Calculated properties

We ran PBE0-D3(BJ) on r2SCAN+rVV10 geometries on the reaction Si-H + HCl → Si-Cl + H2 of one molecule with one Si-H bond in a-Si:H with 10 at.% H (H12Si108 model) (for a typical Si–H bond of 1.5 Å, d(Si–H) = 1.50 Å and d(Si–Si) = 2.33, 2.35, 2.48 Å at the attacked Si, departing H coordinated to 1 Si) (remark: not checked against measurements; a learned potential made the glass; some cells of the glass have a lower form) and found that its energy of the molecule beside the bond before it reacts (relative to the free gas and the empty glass) is 0.59 eV.
We ran ωB97X-D3(BJ) on the transition state of the gas-phase protolysis Ti(CH3)2Cp2 + HI → Ti(CH3)2CpI + CpH (S = 0 pathway, step 2 of 2) and found that its magnitude of the imaginary frequency is 82 cm-1 and its total Hirshfeld charge on the first reactant's atoms is 0.49 e.
When initially bare Ge(100), with buckled dimers (p(2×2)), after adsorbing 0.8 HCl per nm² (1.28 nm² cell) is calculated with HSE06//r2SCAN+rVV10 (remark: r2SCAN+rVV10 missed its lab check on level shifts), the highest occupied level of the slab's upper half (relative to vacuum) is -5.37 eV and the lowest unoccupied level of the slab's upper half (relative to vacuum) is -4.54 eV.
When Re migration by the vacancy mechanism in RhSi [Pnma] (on Rh's site, paired with a vacancy of Rh, axes b < a < c) is calculated with PBEsol on r2SCAN geometries (remark: not checked against measurements), the solute-vacancy binding energy (positive if they attract) is 0.23 eV.
We ran r2SCAN on r2SCAN+rVV10 geometries on the adsorbed product of the step N-H* + SbCl3 → N-SbCl2* + HCl on β-Si3N4(0001) slab terminated by 6.0 NH2 and 6.0 NH per square nanometer of surface (adsorption density 0.67 nm⁻²) (remark: the product may have lower forms) and found that its shift of the vacuum level by the adsorbate (relative to the adsorbate-free surface) is 0.70 eV.
We ran PBE0-D3(BJ)//ωB97X-D3(BJ) on the bimolecular gas-phase exchange WH2F4 + SiH4 → WH3F3 + SiH3F (remark: not checked against measurements) and found that its reaction enthalpy at 298 K is -33.1 kJ/mol.
When the reaction Se-Se + HBr → Se-Br + H-Se of one molecule with one Se-Se bond in GeSe2 glass (at one 2.36 Å bond picked as typical, with the attacked Se bonded to 1 Ge and 1 Se, and the leaving Se to 1 Se and 1 Ge at an angle of 101° to the bond, with the molecule beside it, before it reacts) is calculated with r2SCAN+rVV10 (remark: a learned potential made the glass), the distance from the attacked Se to the leaving Se is 2.36 Å, the distance from the attacked Se to the molecule's Br is 4.14 Å, the distance from the molecule's Br to the transferred H is 1.45 Å and the distance from the leaving Se to the transferred H is 5.05 Å.
We ran r2SCAN+rVV10 on layered hexagonal (held flat) ZnS with Cd on 41.7% of the cation sites (stress-free, one quasi-random Zn28Cd20S48 cell) and found that its mean Bader charge of Zn is 1.00 e, its mean Bader charge of Cd is 0.98 e and its mean Bader charge of S is -0.99 e.
When a free-standing (001) film of 6 cation layers cut from antipolar orthorhombic (Pbca) Hf0.5Zr0.5O2 (indexed on a 10.0 × 5.2 × 5.1 Å cell, Hf and Zr in alternate planes, with 2 × (O replaced by NH) on each face per 53 Å² cell) is calculated with one-shot HSE06 on r2SCAN+rVV10 orbitals and geometries (remark: not checked against measurements; sensitive to the arrangement of H; the k-mesh can miss a band edge), the ionisation energy (mean of both faces) is 7.15 eV, the electron affinity (mean of both faces) is 2.36 eV and the computed band gap (counting any surface states) is 4.79 eV.
We ran PBEsol on HSE06 geometries on a Cr dopant on a Ti site in anatase O2Ti (charge 0, spin 1, about C2v symmetry, nucleus: Ti with 6 O at 1.86 to 2.04 Å, 3.02 Å from the atom with the most spin, mean of 2 alike) (remark: hardly checked against measurements for such a metal) and found that its isotropic ⁴⁷Ti hyperfine coupling a is -3.50 MHz and its axial ⁴⁷Ti hyperfine coupling b (A∥ = a + 2b) is -0.35 MHz.
We ran ωB97M-V//ωB97X-D3(BJ) on the abstraction SiH(CH3)3(g) + NH2(g) → Si(CH3)3(g) + NH3(g) and found that its Eckart tunneling factor at the highest transition state (100 °C) is 1.8, its Eckart tunneling factor at the highest transition state (200 °C) is 1.5, its Eckart tunneling factor at the highest transition state (300 °C) is 1.3 and its Eckart tunneling factor at the highest transition state (400 °C) is 1.2.
When a surface Co atom (bonded to H and 9 Co; level with the adsorbate-free surface's top heavy atom; one of 6 alike) beside the adsorbed product of the step SiH2* → SiH* + H* (earlier: SiH4 dissociates at its bond to H, then the fragment gives H to the face) on bare Co(0001) slab (adsorption density 1.19 nm⁻²) is calculated with PBEsol ΔSCF on r2SCAN+rVV10 geometries (remark: its lab check passed, but had no case like this; its calibration, in a metal, may not carry over; the product may have lower forms; about the mean of a spin-split line), the core-level Co 2p3/2 binding energy (from the Fermi level, calibrated to one measured line) is 778.19 eV.
We ran r2SCAN on HfO2 (polar orthorhombic Pca2₁) doped with Ba on 6.25% of the cation sublattice and charge-balanced by vacancies on 3.12% of O sites (on a (111) polar-phase template at +2% epitaxial strain, in its own energetically favored orientation, one Hf30Ba2O62 quasirandom configuration) (remark: not checked against measurements) and found that its energy relative to the polar Pca21 film is 0.0 meV per formula unit.
We ran PBEsol + non-self-consistent spin-orbit coupling on rescaled r2SCAN geometries on an unsupported 1.43-nm-thick nanosheet with (001) faces, made of Al3Ru2 [I4/mmm] (10-atomic-layer slab, both surfaces Al-terminated, unrelaxed spacing of 1.26 Å to the subsurface Ru layer, T = 300 K, transport along [010]) (remark: not checked against measurements) and found that its ballistic conductance per width is 9.07 G₀/nm, its ballistic conductance per cross-sectional area is 0.493 ×10¹⁵ S/m², its ratio to the bulk's ballistic conductance per area is 1.00 and its ratio to the bulk's conductivity (at the same constant relaxation time) is 1.12.
When Sc on Hf's site next to Ta on Hf's site in HfO2 [Pca21] (charge +1, spin 1/2, about C1 symmetry) is calculated with PBEsol on HSE06 geometries (remark: the electron may be partly the host's own), the net spin on all the Hf atoms is -0.03 electrons, the net spin on all the O atoms is 1.04 electrons, the net spin on all the Sc atoms is -0.01 electrons and the net spin on all the Ta atoms is 0.00 electrons.
We ran r2SCAN with half a core hole on an O atom (neighbours Ga at 1.86 Å (which has 4 O), In at 2.17 Å (5 O), In at 2.22 Å (7 O), In at 2.41 Å (7 O)) in a-In-Ga-O (cation ratio In:Ga = 2:1) (quenched sample no. 4, free of defects, convolved with a 1 eV broadening function, energies calibrated on the observed peak of ZnO) (remark: not checked against measurements; a learned potential made the glass) and found that its peak cross-section of the O K-edge absorption (1st of 2 peaks) is 1.09 Mb and its peak cross-section of the O K-edge absorption (2nd of 2 peaks) is 1.27 Mb.
When the gas-phase ligand exchange CuCl + Si(CH3)3(N(CH3)2) → Cu(N(CH3)2) + SiCl(CH3)3 is calculated with CCSD(T)//ωB97X-D3(BJ) (remark: not checked against measurements), the reaction enthalpy at 298 K is 87.0 kJ/mol.
We ran r2SCAN on HSE06 geometries on a pair made of a B dopant on a C site and a B dopant on a Si site in 3C-CSi (3C polytype, charge +1, spin 1/2, about Cs symmetry, nucleus: C with 4 Si at 1.88 to 1.90 Å, 3.09 Å from the atom with the most spin, mean of 2 alike) (remark: probably depends on the cell's size; in a test radical the isotropic part was over 25% off the all-electron value) and found that its isotropic ¹³C hyperfine coupling a is 12.6 MHz and its axial ¹³C hyperfine coupling b (A∥ = a + 2b) is 7.25 MHz.
We ran DD-PBE0 on HSE06 geometries on a pair made of a Si dopant on a B site and interstitial H in hexagonal BN (at the measured lattice, charge +1, spin 1/2, about Cs symmetry, nucleus: B with 3 N at 1.42 to 1.47 Å, 2.65 Å from the atom with the most spin, mean of 2 alike) (remark: this charge is never the stable one) and found that its isotropic ¹¹B hyperfine coupling a is -1.01 MHz, its axial ¹¹B hyperfine coupling b (A∥ = a + 2b) is 0.65 MHz, its quadrupole coupling eQVzz/h of ¹¹B is 3.72 MHz and its net spin on the atom (in its Voronoi cell) is 0.007 electrons.
When the reaction HBr(g) → HBr(surface, split or whole) on clean (110) surface of rutile-phase GeO2 following HBr adsorption to a coverage of 8.4 molecules/nm² (A = 1.07 nm² per surface cell) is calculated with r2SCAN+rVV10 (remark: not checked against measurements; a rebuilt layer, which a real surface needn't reach; sensitive to the slab's thickness), the mean reaction energy (from zero up to this coverage) is -0.95 eV and the mean reaction energy (from 5.6 per nm² up to this coverage) is -0.50 eV.
When Cl substituting for Cu at the Σ5 (310)[001] symmetric tilt grain boundary in θ-CuAl2 (1.1 solute atoms/nm²) is calculated with PBEsol (remark: not checked against measurements; may include another fault beside the boundary), the segregation energy from the same sort of site in bulk CuAl2 (negative if bound) (most stable site) is -0.82 eV.
We ran r2SCAN molecular dynamics on the recoil ejection of Cl from the surface of p(2×2)-reconstructed Si(100) slab (initially adsorbate-free, tilted dimers) with HCl added at an areal density of 6.8 nm⁻² (outermost Cl coordinated to 1 Si of the surface, kicked straight out along the normal, lateral cell area 1.18 nm², 0 K) (remark: this method missed its lab check on differences between elements' cohesive energies) and found that its threshold recoil energy (at which the Cl leaves as Cl3Si) is 4.69 eV.
We ran HSE06 on r2SCAN geometries on an In atom (bonded to 4 O; to 5 O without the defect; 3.96 Å from the defect) at interstitial H (charge +1; as a hydroxyl; nearest metals In at 2.6 Å, In at 2.6 Å, Zn at 2.7 Å, In at 2.8 Å and In at 3.3 Å) in amorphous indium gallium zinc oxide with an atomic ratio of In:Ga:Zn = 10:1:1 (remark: such values missed their lab check, which had only other elements; a learned potential made the glass) and found that its quadrupole coupling C_Q of ¹¹⁵In is -319 MHz.
We ran rev-vdW-DF2 on r2SCAN+rVV10 geometries on the reaction Si-N + HBr → Si-Br + H-N of one molecule with one Si-N bond in amorphous SiOCN network in which 11% of the atoms are hydrogen (simulation cell Si40O40N18C10H14) (single representative bond, d(Si–N) = 1.74 Å, attacked Si bonded to 3 O + 1 N, leaving N to 1 H + 2 Si at 107° and 139° from the bond) (remark: the same calculation in r2SCAN+rVV10 missed its lab check on reaction energies; the glass is a bond-switching model; the attacked bond doesn't fully break) and found that its reaction energy (from the free gas and the empty glass, negative if favourable) is 1.02 eV.